With AM05, we obtain for ZrTi2Nb6 (space group #69) (remark: doubtful: it includes the strain energy of another functional's geometry) an alloy formation enthalpy from the I4/mmm parent compounds TiNb2 and ZrNb2 of 13.53 meV/atom.